Simulation summary

[r2SCAN+rVV10] FrGdSe4 (P4/nbm): mean electron mass = 0.53 electron masses
[r2SCAN meta-GGA] YPdGa4 (Cmcm): bulk modulus = 95 GPa
[HSE06 hybrid DFT] Cs3Mn2Br8 (R-3m): sizes of the largest moments within atomic spheres (Mn) = 4.25 μB
[r2SCAN+rVV10] SrLaCuSe2S (Cmcm): bulk modulus = 54 GPa